{"formula": "heavily gallium-doped ZnSe (F-43m, 1.4×10²¹ dopant atoms/cm³ on 6.25% of the zinc sites)", "case": "periodic array of neutral dopants, at the undoped r2SCAN lattice, no spin-orbit coupling", "xc": "LAK on r2SCAN geometries", "remark": "not checked against measurements; its carriers are neither clearly free nor bound", "mean energy of the minority-spin Ga s level in the conduction band (above the valence band edge) [eV]": 2.98, "bottom of the minority-spin Ga s level in the conduction band (above the valence band edge) [eV]": 2.77, "top of the minority-spin Ga s level in the conduction band (above the valence band edge) [eV]": 3.06, "filling of the minority-spin Ga s level in the conduction band [%]": 0.0, "share on Ga of the minority-spin Ga s level in the conduction band [%]": 37}